crystal & symmetry & method & result & measured \\
\hline
W9Si & P4/nmm & r²SCAN & magnetization M 0.0 μ_B/atom & - \\
IrCuZn3 & Cmmm & the RPA on the bulk modulus (on r2SCAN's orbitals) & RPA bulk modulus 148 GPa & - \\
CCoFO$_3$ & P2/c & r2SCAN+U+rVV10 & magnetization M 0.0 μ_B/atom & - \\
FeN (iron mononitride) & F-43m & the relaxation of a second structure type (r2SCAN) & calculated Kohn–Sham gap of the rocksalt phase 0.00 eV & - \\
O$_4$Sn$_2$Ti & C2/m & r²SCAN & magnetization M 0.0 μ_B/atom & - \\
Be$_3$P$_2$ (triberyllium diphosphide) & P-3m1 & r²SCAN & volumetric mass density 2.21 g/cc; E$_{coh}$ per atom 3.89 eV/atom & Be3P2 (bixbyite, Ia-3): density = 2.26 g/cm³ \\
Cd$_2$FeLiS$_4$Tl & P3m1 & r²SCAN & formation energy per atom -0.7 eV/atom & - \\
NaCl-type vanadium monohydride(211) slab & - & r²SCAN & surface formation energy 2.1 J/m2 & - \\